Calculations on HfTiZr2Pt2Si6 [Cm] with PBEsol yield a Pt-site bond length averaged over the 10 nearest neighbours of 2.807 Å.
With r2SCAN, we obtain for Ga₃Pt₂Mg₂ [C2/m, no. 12] a Pt-site bond length averaged over the 10 nearest neighbours of 2.707 Å.
Calculations on Co3PtGe4 [C2/m] with r2SCAN yield a Pt-site bond length averaged over the 10 nearest neighbours of 2.594 Å.